First-principles data

CF_S defect in free-standing single-layer 2H-WS2 was studied in rev-vdW-DF2 (remark: not checked against measurements), where its formation energy when neutral (from graphite, F2 gas and α-S) equals 0.60 eV.

Hf on N's site in free-standing monolayer h-BN was studied in rev-vdW-DF2 (remark: the same atoms are lower as another defect; depends on the cell's size; not checked against measurements), where its formation energy when neutral (from hcp Hf and N2 gas) equals 10.26 eV.

Within rev-vdW-DF2, substitutional Si on the Sn site in a freestanding puckered SnSe monolayer (remark: not checked against measurements) is found to have a formation energy when neutral (from diamond-structure Si and α-Sn) of 1.01 eV.